Computed values

Q: What does GGA-PBEsol give for PdNiSn [P21/m]?
A: The volume is 15 Å³/atom.

Task: estimate the HSE06+D3 result for BiSF [P3m1] (remark: doubtful: it relaxed to a cell whose proportions differ from the given one's by over 8%).
Answer: volume 21 Å³/atom

Task: estimate the MACE-MPA-0 (machine-learned potential) result for TaNbNi [Fddd].
Answer: volume 16 Å³/atom

Task: estimate the r²SCAN+D3(BJ) result for MgSn2O3 [Pmmn].
Answer: volume 17 Å³/atom

Task: estimate the HSE06 hybrid DFT result for ordered CuIn0.5Al0.5Te2 [I-42m].
Answer: volume 29 Å³/atom

Q: What does vdW-DF-cx give for FrCs2NbO4 [I-42m]?
A: The volume is 26 Å³/atom.

Task: estimate the r2SCAN meta-GGA result for Si3Te4 [C2/m].
Answer: volume 26 Å³/atom

Task: estimate the r2SCAN meta-GGA result for Mg3CrN4 [C2/m].
Answer: volume 12 Å³/atom

Task: estimate the GGA-PBEsol result for LaPt4Ni [P6/mmm].
Answer: volume 17 Å³/atom

Task: estimate the SevenNet-l3i5 (machine-learned potential) result for CaLaZn [I4mm].
Answer: volume 31 Å³/atom

Q: What does GGA-PBEsol give for In2Ga3P3S3 [Pmm2]?
A: The volume is 23 Å³/atom.

Q: What does r2SCAN meta-GGA give for AcCuOS [P4/nmm]?
A: The volume is 18 Å³/atom.

Task: estimate the PET-OMat-S (machine-learned potential) result for W4Ni9 [R-3m].
Answer: volume 12 Å³/atom

Task: estimate the PET-OMat-S (machine-learned potential) result for Hf2Ni3CuAl2 [P3m1].
Answer: volume 15 Å³/atom

Task: estimate the r2SCAN meta-GGA result for Na2ZnSnS4 [I-42m].
Answer: volume 25 Å³/atom

Q: What does r2SCAN meta-GGA give for Sr2Sc2O5 [C2/m]?
A: The volume is 15 Å³/atom.